Pd2Ge (I4/mmm), neutral Pd vacancy, 24-atom cell by DFT-PBEsol -> electronic density of states near the Fermi level (within about 0.4 eV) 0.386 states/eV per atom
MnFe2Co2 (P3m1) by DFT-PBEsol -> electronic density of states near the Fermi level (within about 0.4 eV) 1.402 states/eV per atom, spin polarisation of the electronic states near the Fermi level 2.33 %, maximum spin magnetic moment on a single atom 1.331 μB
HfTiAg2 (P4mm), Mo on the Hf site, 1 in 8 by SOGGA -> electronic density of states near the Fermi level (within about 0.4 eV) 0.603 states/eV per atom
Sc6AsS5 (C2/m), Ti substituting for Sc (site 2 of 2), 16.7% Ti by DFT-HSE06 -> electronic density of states near the Fermi level (within about 0.4 eV) 0.194 states/eV per atom
ZrNbSn (I4/mmm) by OFR2 -> electronic density of states near the Fermi level (within about 0.4 eV) 0.605 states/eV per atom
La3Sb (Pm-3m), neutral interstitial Sb, 32-atom cell by r2SCAN+SOC -> electronic density of states near the Fermi level (within about 0.4 eV) 1.040 states/eV per atom
MnAu12Ag3 (P4/mmm), neutral Au vacancy (site 2 of 5), 32-atom cell by DFT-PBEsol (remark: doubtful) -> electronic density of states near the Fermi level (within about 0.4 eV) 0.350 states/eV per atom
Ta2Si (I4/mcm), Li substituting for Si, 1 in 8 by DFT-HSE06 -> electronic density of states near the Fermi level (within about 0.4 eV) 0.445 states/eV per atom
FeCo2Pt5Ni2 (P4/mmm) by DFT-PBEsol -> electronic density of states near the Fermi level (within about 0.4 eV) 1.205 states/eV per atom, spin polarisation of the electronic states near the Fermi level -41.68 %, maximum spin magnetic moment on a single atom 2.890 μB
MgGa3 (Pm-3m), neutral interstitial Ga, 32-atom cell by DFT (LDA) (remark: doubtful) -> electronic density of states near the Fermi level (within about 0.4 eV) 0.377 states/eV per atom
La2Cu2O5 (Pbam), Au on the Cu site, 1 in 8 by vdW-DF3-opt1 -> electronic density of states near the Fermi level (within about 0.4 eV) 0.239 states/eV per atom
CrPd3Au2 (P2/m), Pt substituting for Pd (next to 6 Au, 2 Cr and 4 Pd), 1 in 12 by DFT-r2SCAN -> electronic density of states near the Fermi level (within about 0.4 eV) 0.804 states/eV per atom, net spin magnetisation per cell 0.000 μB, maximum spin magnetic moment on a single atom 3.654 μB
Mn4Pd3Ni (Fmmm) by DFT-HSE06 -> electronic density of states near the Fermi level (within about 0.4 eV) 0.235 states/eV per atom, spin polarisation of the electronic states near the Fermi level -7.90 %, maximum spin magnetic moment on a single atom 4.252 μB
Zr5TaCoGa2 (Cm), close pair by r2SCAN+SOC -> electronic density of states near the Fermi level (within about 0.4 eV) 0.911 states/eV per atom
La5GeSe4 (I4/m), neutral Ge-on-Se antisite defect, 30-atom cell by rev-vdW-DF2 -> electronic density of states near the Fermi level (within about 0.4 eV) 0.390 states/eV per atom
B2 ruthenium monosilicide, In on the Si site, 1 in 16 by SOGGA -> electronic density of states near the Fermi level (within about 0.4 eV) 0.163 states/eV per atom
TiCrIr6 (P4/mmm) by DFT-r2SCAN -> electronic density of states near the Fermi level (within about 0.4 eV) 0.743 states/eV per atom, spin polarisation of the electronic states near the Fermi level 26.67 %, maximum spin magnetic moment on a single atom 2.189 μB
W2VSnS8 (Imm2) by HSEsol -> electronic density of states near the Fermi level (within about 0.4 eV) 0.137 states/eV per atom, spin polarisation of the electronic states near the Fermi level 36.59 %, maximum spin magnetic moment on a single atom 1.275 μB
TiCoSi (P-62m), Nb substituting for Ti, 1 in 9 by DFT-r2SCAN (remark: doubtful: the average over energy may be far from the value at the Fermi level itself, and can even change the other way) -> electronic density of states near the Fermi level (within about 0.4 eV) 0.649 states/eV per atom
iridium oxide (Pa-3) by HSEsol -> electronic density of states near the Fermi level (within about 0.4 eV) 0.516 states/eV per atom
TaNb7N5 (Amm2) by DFT-r2SCAN -> electronic density of states near the Fermi level (within about 0.4 eV) 0.508 states/eV per atom
Ti2IrPdCu2Al2 (P-4m2), Fe on the Pd site, 1 in 4 by DFT-r2SCAN -> electronic density of states near the Fermi level (within about 0.4 eV) 0.557 states/eV per atom
MgLi3 (Pm-3m), Pb substituting for Li, 1 in 24 by DFT (LDA) -> electronic density of states near the Fermi level (within about 0.4 eV) 0.420 states/eV per atom
La2Ir3RhGe4 (P-4m2), neutral Ge vacancy (site 1 of 3), 30-atom cell by DFT-r2SCAN -> electronic density of states near the Fermi level (within about 0.4 eV) 0.553 states/eV per atom
Sc2Ir3In2 (Cm) by DFT-PBEsol -> electronic density of states near the Fermi level (within about 0.4 eV) 0.572 states/eV per atom
La2AuGe (P21/m) by HSE12s -> electronic density of states near the Fermi level (within about 0.4 eV) 0.811 states/eV per atom
RuCo2CuAl4 (C2/m) by DFT-r2SCAN -> electronic density of states near the Fermi level (within about 0.4 eV) 0.351 states/eV per atom
Zr4TaNbSi4 (P4/m) by LAK -> electronic density of states near the Fermi level (within about 0.4 eV) 0.444 states/eV per atom
Ta2Sn (I4/mmm) by DFT-HSE06 -> electronic density of states near the Fermi level (within about 0.4 eV) 0.334 states/eV per atom
Rh3CuAl4 (Pmmm), Li on the Cu site, 1 in 4 by optB86b-vdW -> electronic density of states near the Fermi level (within about 0.4 eV) 0.354 states/eV per atom
Nb8Mn (I4/mmm) by DFT-HSE06 -> electronic density of states near the Fermi level (within about 0.4 eV) 0.950 states/eV per atom
Rh (Fm-3m) by DFT-HSE06 -> electronic density of states near the Fermi level (within about 0.4 eV) 0.977 states/eV per atom